a free-standing (-111) film of 6 cation layers cut from monoclinic (P21/c) Hf0.5Zr0.5O2, Hf and Zr in alternate planes, bare, doped with 2 In for Hf and 1 O vacancy per 44 Å² cell, dopants in the second cation layer by r2SCAN+rVV10 (remark: not checked against measurements; includes a move of the O vacancy to the surface) → mean effective coordination number of In 6.45, mean bond length of In 2.210 Å, mean Bader charge of In 2.00 e, shortest distance from In to In 3.35 Å, shortest distance from In to O vacancy 4.67 Å, mean change in the bond vectors far from the dopants 0.05 Å